Calculated properties

rhombohedral PdCo<sub>2</sub>Si<sub>4</sub> [R-3m, no. 166] by MACE-MPA-0 (machine-learned potential) -> C44 71.87 GPa, Voigt-Reuss-Hill Poisson ratio ν<sub>VRH</sub> 0.338, isotropic aggregate V<sub>P</sub> 6.184 km/s, transverse sound velocity v<sub>t</sub> of the polycrystalline aggregate 3.058 km/s, Θ<sub>D</sub> (elastic) 427.2 K
orthorhombic In<sub>5</sub>As<sub>3</sub>S<sub>3</sub> [Pmm2, no. 25] by HSE06 -> computed bandgap energy 0.86 eV
In2GaP2As [Cm] by PET-MAD-S 1.6 (machine-learned potential) -> volume 24.6 A^3/atom
IrSiP [Pmn21], +1.5% biaxial strain in the (010) plane by HSEsol -> computed bandgap energy 0.62 eV